{"formula": "substitutional Zn on the Ga site near the interface of Al₂O₃ on cation-terminated In₀.₅Ga₀.₅As(001)", "case": "3.4 Å into the In₀.₅Ga₀.₅As from interface 1, its upper cation-terminated (001) face against Al₂O₃", "xc": "r²SCAN", "remark": "one site in one model; one charge is only metastable; the same calculation in HSE06 missed its lab check", "transition level above valence band of In0.5Ga0.5As (+1/-1) [eV]": -0.37}